Simulation summary

- PbHf₂SiO₈ (No. 3): DFT (PBE) Pb-site bond length averaged over the 6 nearest neighbours 2.171 Å
- ordered PbS₀.₅Se₀.₅Te (No. 12): DFT (PBE) Pb-site bond length averaged over the 6 nearest neighbours 3.029 Å
- Na₂CoPbO₄ (No. 12): DFT (PBE) Pb-site bond length averaged over the 6 nearest neighbours 2.246 Å